DFT results

[AM05] barium copper silicide BaCuSi in No. 187, (11-20) face, slab thickness = 6.2 Å: calculated band gap = 0.00 eV
[r²SCAN+SOC] VPtB in Cmcm, (100) surface, 9.3 Å film: calculated band gap = 0.00 eV
[r2SCAN meta-GGA] cadmium zinc sulfide CdZnS2 in No. 26, (110) face, slab thickness = 10.2 Å: calculated band gap = 2.22 eV
[HSE06@PBE] zinc telluride ZnTe, (110) face, slab thickness = 12.8 Å: calculated band gap = 2.46 eV; vs measured: bulk ZnTe (cubic, F-43m): band gap 2.26 eV (300 K)
[HSE12] MnCu4In in P63mc: calculated band gap = 0.00 eV
[BLYP] Co-Mn compound CoMn in No. 221: calculated band gap = 0.00 eV
[HSE06 hybrid DFT] lanthanum rhodium germanide LaRhGe2 in No. 63, (001) face, slab thickness = 4.3 Å: calculated band gap = 0.00 eV
[HISS] scandium zirconium nitride Sc2Zr3N4 in No. 164, (10-10) face, slab thickness = 8.3 Å: calculated band gap = 0.00 eV
[HSEsol] Sc3Zn7Ga2 in C2/m, (100) surface, 8.5 Å film: calculated band gap = 0.00 eV
[r2SCAN meta-GGA] lanthanum silver fluoride La2AgF8 in No. 12: calculated band gap = 0.00 eV
[HSE06 hybrid DFT] Mn-Fe-Ni compound MnFeNi2 in No. 160: calculated band gap = 0.00 eV
[DFT (PBEsol)] CaPt2In in P63/mmc, (10-10) surface, 3.9 Å film: calculated band gap = 0.00 eV
[DFT (PBEsol)] (110) Rb2KOCl surface in No. 63, slab thickness = 3.9 Å: calculated band gap = 0.92 eV
[HSE06 hybrid DFT] Ru-Co compound RuCo3 in No. 187, (11-20) face, slab thickness = 3.8 Å: calculated band gap = 0.00 eV
[HSE06 hybrid DFT] titanium telluride Ti5Te in No. 65, (100) face, slab thickness = 6.0 Å: calculated band gap = 0.00 eV
[HSEsol] Sr-Ir-Ni-Zn compound SrIrNiZn in No. 160, (11-20) face, slab thickness = 4.2 Å: calculated band gap = 0.00 eV
[BEEF-vdW] La2O in P4/mmm, (110) surface, 5.1 Å film: calculated band gap = 0.00 eV
[WC] (100) AgIn2AsSe2 surface in No. 119, slab thickness = 10.7 Å: calculated band gap = 0.00 eV
[HSE06 hybrid DFT] Ti3TaSn2 in P-3m1, (10-10) surface, 16.1 Å film: calculated band gap = 0.00 eV
[HSE06+D3] mercury platinum chloride HgPtCl6 in No. 12: calculated band gap = 2.57 eV
[HSE06 hybrid DFT] (001) CsTeSe3 surface in No. 14, slab thickness = 6.5 Å: calculated band gap = 1.00 eV
[DFT (PBEsol)] zirconium telluride Zr2Te in No. 12, (100) face, slab thickness = 7.6 Å: calculated band gap = 0.00 eV
[HSE03] Zr-Pd-Ag compound ZrPdAg in No. 194, (11-20) face, slab thickness = 9.4 Å: calculated band gap = 0.00 eV
[HSE06 hybrid DFT] Al5AsP3Sb in No. 8: calculated band gap = 1.28 eV